DFT results

Within PBEsol at r2SCAN's lattice, a nearest-neighbor Si(Ge)–Ga(Ge) pair in tetragonal germania (orthorhombic C_2v center, charge q = -1) is found to have a mean distance from Si to 4 O neighbours (for the defect's Si) of 1.780 Å. Within r²SCAN, a nearest-neighbor Si(In)–F(O) pair in bixbyite indium(III) oxide (defect charge +2, C1 point symmetry) is found to have a mean distance from Si to 4 O neighbours (for the defect's Si) of 1.690 Å, a mean distance from F to 3 In neighbours (for the defect's F) of 2.199 Å and a net spin moment of 0 μB.